HSE06 hybrid DFT run on 4H-SiC (P63mc), Fe on Si's site, on the 2b site with 4 C neighbours at a mean 1.89 Å (remark: less sure for a partly filled d or f shell; the host's gap may be too narrow; this method missed its lab check) finished: (0/+) donor level above the valence band = 0.47 eV, (0/+) donor level below the conduction band = 2.67 eV, (-/0) acceptor level above the valence band = 0.94 eV, (-/0) acceptor level below the conduction band = 2.19 eV
HSE06 hybrid DFT run on diamond-cubic Si Σ17 (530)/[001] symmetric tilt GB (remark: not checked against measurements) finished: separation energy = 2.66 J/m2
r2SCAN+rVV10 run on amorphous Al2O3 with 7.2 OH per nm², reaction O-H* + Si3H8 → O-SiH(SiH3)2* + H2, 1.11 nm² cell (remark: this method missed its lab check on barriers; a higher saddle may lie on the way; one patch of a glass that a learned potential made; other bonds change too; the slab has a lower form) finished: transition-state energy referenced to the reactants at infinite separation = 0.11 eV
rev-vdW-DF2//r2SCAN+rVV10 run on fluorinated β-Ga2O3(010), with 11.6 F per nm², reaction Ga* + 3 F* + 2 iPrOH(g) → Ga vacancy + GaF(OiPr)2(g) + 2 HF(g) at a top Ga atom (originally bonded to 3 F and 2 O), 1.37 nm² cell (remark: r2SCAN+rVV10 missed its lab check on which materials etch; the surface is metastable, as it has a lower form) finished: ΔE_overall per atom removed = 4.31 eV
HSE06 hybrid DFT run on ZnO (zinc oxide), (Vac_{O}–Vac_{O}) defect complex, overall spin moment 1 μB when the defect charge is +1, 0 μB when it is 0 (remark: one charge is never the lowest (negative U); the pair isn't bound at some charges) finished: ΔQ (+1/0) = 5.23 amu^½ Å, largest atom displacement on changing charge state, +1/0 = 0.33 Å
rev-vdW-DF2 run on Cu(hfac)(cod) adsorbed on Cu(111), cod: 1,5-cyclooctadiene, hfac: hexafluoroacetylacetonate (remark: some starts fell apart, so it may be short-lived) finished: shortest bond from adsorbate Cu to surface Cu = 2.83 Å, max. C-C bond length (adsorbate) = 1.55 Å, longest Cu-C bond length in the adsorbate = 2.09 Å, longest Cu-O bond length in the adsorbate = 2.02 Å, longest O-C bond length in the adsorbate = 1.27 Å, longest C-F bond length in the adsorbate = 1.36 Å
r2SCAN meta-GGA run on B atom at the Mo/Ta coincidence interface with Mo(110) ∥ bcc Ta(110), one impurity atom per 0.63 nm², near-coincidence match of 9:8 surface cells, in-plane rotation 19.5°, misfit accommodated by straining the tantalum 1.1% and 1.1% (remark: not checked against measurements; an idealized interface, with no sites tried inside the Ta; an atom of the conductor has entered the other material) finished: free-surface segregation energy from an interstitial site in bulk Mo (negative if bound) (solute on the Ta fracture surface) = -3.22 eV
ωB97M-V without VV10//ωB97X-D3(BJ) run on gaseous Rh(MeCp)(C4H6), name: (butadiene)(methylcyclopentadienyl)rhodium (remark: not checked against measurements) finished: mean electronic polarisability at zero frequency = 21.6 Å^3
rev-vdW-DF2//r2SCAN+rVV10 run on amorphous HfO2 with 6.7 OH per nm², reaction C2H5S* + H* → EtSH at a full inhibitor layer of ethanethiol (bound by EtSH + OH* → C2H5S* + H2O; 3.3 per nm²), 1.19 nm² cell (remark: r2SCAN+rVV10 missed its lab check on layers' densities and losses; one patch of a glass that a learned potential made; the reference surface relaxed to a lower form) finished: kinetic barrier = 0.73 eV, reaction energy excluding product desorption = 0.73 eV, reaction energy to the separated products = 2.10 eV, energy of desorption of the volatile product = 1.37 eV
PBEsol + Boltzmann transport with a constant mean free path run on Zr5Pb3Si (zirconium lead silicide) (P63/mcm), structure optimized with r2SCAN (remark: not checked against measurements) finished: relative resistivity change in a transverse magnetic field (orbital effect, averaged over three axes, B times mean free path of 100 T nm) = 4.0 %, relative resistivity change in a transverse magnetic field (orbital effect, averaged over three axes, B times mean free path of 1000 T nm) = 80 %, orbital Δρ/ρ (B ∥ I, three-axis average, Bℓ = 100 T nm) = 2.1 %, orbital Δρ/ρ (B ∥ I, three-axis average, Bℓ = 1000 T nm) = 28 %
optB88-vdW//rev-vdW-DF2 run on the reaction SiHCH3* → CH3* + SiH* on Co(0001) (remark: the same calculation in rev-vdW-DF2 missed its lab check) finished: transition-state energy relative to the adsorbed reactant = 1.09 eV
CCSD(T)//ωB97X-D3(BJ) run on the gas-phase dissociative electron attachment e⁻ + ZrMeF → ZrF + CH3⁻ (remark: not checked against measurements; a ground state's spin is unsure) finished: thermochemical threshold at 0 K = 2.70 eV
r2SCAN+rVV10 run on single-layer WSe2 encapsulated by one MoSe2 layer on each side in an AbA CaC AbA sequence, stacking written from the bottom layer up, anion sites capitalized, lattice mismatch fully accommodated by strain (remark: not checked against measurements) finished: transferred electron density Δn from layer 1 (lower) to layer 2 (upper) = -2.61 ×10¹² cm⁻², transferred electron density Δn from layer 2 (lower) to layer 3 (upper) = 2.61 ×10¹² cm⁻²
HSE06 (partly with r2SCAN force constants) + T-matrix and Boltzmann transport run on beta-Si3N4 (P63/m), Fe_{i}, charge state +1, 3 unpaired electrons, free-carrier scattering neglected, defect concentration 1 × 10²⁰ cm⁻³, directionally averaged (remark: the same calculation in r2SCAN missed its lab check on dopants that give free carriers; the defect's scattering is probably a little low; leaves out scattering by the defect's spin or reorientation; this method makes the pure crystal's conductivity far too high) finished: phonon thermal conductivity at 200 K = 223 W/m-K, phonon thermal conductivity at 400 K = 104 W/m-K, phonon thermal conductivity at 600 K = 66.2 W/m-K
transition-state theory on rev-vdW-DF2//r2SCAN+rVV10 run on clean (0001) facet of Ru, tetrakis(dimethylamido)hafnium adsorbed on a full inhibitor layer of ethanol (bound by EtOH → C2H5O* + ½ H2; 5.7 per nm²), less one molecule per cell,, 1.57 nm² surface unit cell, gas-phase pressure of 10 Pa (remark: not checked against measurements; the inhibitors move aside, over an unknown barrier; with estimated vibrations) finished: log10 of the equilibrium fractional coverage by the intact molecule at 250 °C, ignoring reactions = -13.5
harmonic transition-state theory on RPBE//rev-vdW-DF2 run on reaction HfCl* + H* → Hf* + HCl* on Si-terminated HfSi(210) (axes b < c < a) (remark: freeing the products takes more than this barrier; no saddle, and the path may rise further; a reactant or product has no intact minimum) finished: lg(kf/s⁻¹) at 200 °C, site-normalised, unit coverages = -11.7, lg(kf/s⁻¹) at 300 °C, site-normalised, unit coverages = -7.2, lg(kf/s⁻¹) at 400 °C, site-normalised, unit coverages = -3.9
RPBE on r2SCAN geometries run on initially bare TiN(100), then modified (added F: 16.8 per nm²), recoil ejection of F from the surface, kick along the outward normal to the F atom, which has 1 F-Ti bond to the surface and is outermost, 0.71 nm² cell at 0 K (remark: not checked against measurements) finished: unrelaxed binding energy of F (cost of removal as a neutral atom, all atoms fixed) = 5.17 eV
PBEsol ΔSCF on r2SCAN+rVV10 geometries run on clean (110) surface of NiAl, C atom (bonded to 3 H and C; one of 2 alike) of intact adsorbed AlMe2(OiPr), surface coverage 1.08 nm⁻² (remark: not checked against measurements) finished: core-level C 1s binding-energy shift (relative to C bonded to 3 H and C in gaseous AlMe2(OiPr), after adding the adsorbate-free surface's work function) = -0.96 eV
HSE06 on r2SCAN geometries run on InGaZnO4 in the amorphous state, O atom (bonded to 3 In and 1 Ga; 3.85 Å from the defect) at an O vacancy (charge +2; the missing O was bonded to 1 In and 3 Zn; nearest metals Zn at 2.0 Å, Zn at 2.1 Å, In at 2.3 Å, Zn at 2.6 Å and In at 3.2 Å) (remark: such values missed their lab check; a learned potential made the glass) finished: ¹⁷O quadrupolar coupling constant C_Q = 2.49 MHz
HSE06 on r2SCAN+rVV10 geometries run on polar orthorhombic (Pca21) ZrO2 with Y on 6.25% of the cation sites and Ta on 6.25% of the cation sites, (001) film, 0% biaxial strain, one Zr28Y2Ta2O64 SQS, lowest-barrier unconstrained switching path found, 32 f.u. (remark: not checked against measurements; its saddle is one of uniform reversal) finished: barrier height for polarization switching = 31.3 meV per formula unit
rev-vdW-DF2 run on (110) facet of RhAl, Al/Rh-terminated, with adsorbed AlCl, simulation cell of 1.01 nm² in the surface plane (remark: the surface itself rearranges) finished: Φ at 9.9 adsorbates per nm² = 4.79 eV, mean Bader partial charge summed over each adsorbate, at 9.9 adsorbates per square nanometer = 0.86 e, Φ at 10.9 adsorbates per nm² = 4.71 eV, mean Bader partial charge summed over each adsorbate, at 10.9 adsorbates per square nanometer = 0.85 e
ωB97X-D3(BJ) run on gaseous AlMe2(SiH3), name: dimethyl(silyl)aluminium finished: Al(center)–C(ligand) distance = 1.954 Å, interatomic distance d(Al-Si) = 2.449 Å, C-Al-C bond angle = 119 degrees, narrowest C–Al–Si angle = 120 degrees, θ_max(C–Al–Si) = 121 degrees
PBE0-D3(BJ)//ωB97X-D3(BJ) run on reaction CoF2Cl(g) → CoFCl(g) + F(g) (remark: not checked against measurements) finished: bond cleavage energy at 0 K = 3.00 eV
ωB97M-V//ωB97X-D3(BJ) run on gas-phase abstraction Ir(EtCp)(chd) + H → Ir(cyclo[C(CH2CH2)CHCHCHCH])(chd) + H2, chd: 1,3-cyclohexadiene finished: ratio of the Eckart tunneling-corrected to the uncorrected rate constant for the highest TS at 100 °C = 3.6, ratio of the Eckart tunneling-corrected to the uncorrected rate constant for the highest TS at 200 °C = 2.2, ratio of the Eckart tunneling-corrected to the uncorrected rate constant for the highest TS at 300 °C = 1.7, ratio of the Eckart tunneling-corrected to the uncorrected rate constant for the highest TS at 400 °C = 1.5